Computed values

ErSnO (space group P4/nmm)
functional: hybrid DFT (HSE06)
calculated VBM–CBM gap: 0.00 eV

Ta8V (space group I4/mmm)
functional: DFT (r2SCAN)
calculated VBM–CBM gap: 0.00 eV

NaNbS2 (space group P-6m2), -1% biaxial strain in the (0001) plane
functional: DFT (PBEsol)
calculated VBM–CBM gap: 0.50 eV

TlIBr6 (space group R-3m)
functional: DFT (PBEsol)
calculated VBM–CBM gap: 1.04 eV

GaInP2 (space group P3m1)
functional: GW (G0W0@PBEsol)
calculated VBM–CBM gap: 1.42 eV
experiment: Ga0.5In0.5P (alloy, F-43m): band gap = 1.9 eV (298 K, direct, random alloy (disordered Ga/In))

FeCuBr2I2 (space group P1), under biaxial strain of +1% in the (001) plane
functional: hybrid DFT (HSE06)
calculated VBM–CBM gap: 2.03 eV

Ti4CoNi3Ge4 (space group I-42m)
functional: DFT (r2SCAN)
calculated VBM–CBM gap: 0.00 eV

Ca2RbCsSb2 (space group P4mm), in the CsRbCa2Bi2 lattice
functional: vdW-DF3-opt1
calculated VBM–CBM gap: 1.28 eV